{"compound": "HfZrO4", "space_group": "Pc", "system": "F on O's site next to W on Hf's site, polar orthorhombic phase, Hf and Zr in alternate (001) planes, charge +1, spin 1, on the O site with 2 Hf and 1 Zr at a mean 2.11 Å, about C1 symmetry, nucleus: O with 1 W at 2.07 Å, 2 Zr at 2.15 to 2.28 Å and 1 Hf at 2.23 Å, 2.07 Å from the atom with the most spin", "method": "r2SCAN on HSE06 geometries", "remark": "the sign means little, as η is near 1", "quadrupole coupling eQVzz/h of ¹⁷O [MHz]": -1.47}
{"compound": "α-aluminium oxide", "space_group": "R-3c", "system": "lanthanum atom occupying an aluminum lattice site complexed with a silicon atom occupying an aluminum lattice site, charge 0, spin 1/2, about C1 symmetry, nucleus: O with 1 Si at 1.69 Å and 3 Al at 1.89 to 2.10 Å, 1.69 Å from the atom with the most spin", "method": "DD-PBE0 on HSE06 geometries", "remark": "this charge is never the stable one; the sign means little, as η is near 1", "quadrupole coupling eQVzz/h of ¹⁷O [MHz]": -3.06}
{"compound": "monoclinic ZrO2", "space_group": "P21/c", "system": "Ga on Zr's site next to N on O's site, charge +1, spin 1/2, on the O site with 3 Zr at a mean 2.09 Å, about C1 symmetry, nucleus: O with 1 N at 1.38 Å and 3 Zr at 2.18 to 2.38 Å, 1.38 Å from the atom with the most spin", "method": "r2SCAN on HSE06 geometries", "remark": "this charge is never the stable one", "quadrupole coupling eQVzz/h of ¹⁷O [MHz]": -10.9, "net spin on the atom (in its Voronoi cell) [electrons]": 0.146}
{"compound": "monoclinic hafnium dioxide", "system": "tantalum atom occupying a hafnium lattice site complexed with the nitrogen interstitial, charge +1, spin 1/2, about C1 symmetry, nucleus: O with 2 Hf at 2.07 Å and 1 Ta at 2.09 Å, 2.61 Å from the atom with the most spin", "method": "HSE", "remark": "this charge is never the stable one; the sign means little, as η is near 1", "quadrupole coupling eQVzz/h of ¹⁷O [MHz]": -1.51, "field-gradient asymmetry η": 0.95}
{"compound": "zircon-type ZrSiO4", "system": "aluminum atom occupying a silicon lattice site complexed with an oxygen-site vacancy, charge +2, spin 1/2, about C1 symmetry, nucleus: O with 1 Si at 1.62 Å and 2 Zr at 2.18 to 2.28 Å, 2.45 Å from the atom with the most spin", "method": "HSE", "remark": "the sign means little, as η is near 1", "quadrupole coupling eQVzz/h of ¹⁷O [MHz]": -2.69, "field-gradient asymmetry η": 0.91}
{"compound": "magnesia", "system": "rhenium atom occupying a magnesium lattice site, charge +3, spin 1, about D4h symmetry, nucleus: O with 1 Re at 2.02 Å and 5 Mg at 2.16 to 2.26 Å, 2.02 Å from the atom with the most spin, mean of 2 alike", "method": "r2SCAN on HSE06 geometries", "quadrupole coupling eQVzz/h of ¹⁷O [MHz]": -3.47, "net spin on the atom (in its Voronoi cell) [electrons]": 0.125}